First-principles data

Formula	Symmetry	Case	Theory	Remark	Result
monoclinic TlEr₃Te₂ (thallium erbium telluride)	C2/m	temperature: 300	Boltzmann equation in r²SCAN+rVV10	without scattering by electrons; metallic, and in good metals electrons carry most of the heat; the lattice part leaves out scattering by electrons, so may be too high	mean lattice thermal conductivity at 300 K by the Boltzmann equation in r2SCAN 6.90 W/(m K); lattice thermal conductivity in its worst direction at 300 K by the Boltzmann equation in r2SCAN 5.77 W/(m K); ratio of the best direction's lattice thermal conductivity to the worst's at 300 K by the Boltzmann equation in r2SCAN 1.49
tetragonal Cd₃MnTe₄ (cadmium manganese telluride)	I4̄2m	temperature: 300, grain: 50	Boltzmann equation in r²SCAN	without scattering by spins	mean lattice thermal conductivity at 300 K by the Boltzmann equation in r2SCAN 4.78 W/(m K); lattice thermal conductivity in its worst direction at 300 K by the Boltzmann equation in r2SCAN 4.61 W/(m K); ratio of the best direction's lattice thermal conductivity to the worst's at 300 K by the Boltzmann equation in r2SCAN 1.05; mean lattice thermal conductivity in r2SCAN at 300 K in grains of 50 nm 1.5 W/(m K)